First-principles data

At the HSE06 hybrid DFT level, Sc5AsTe4 (Immm, #71) shows a calculated band gap of 0.00 eV.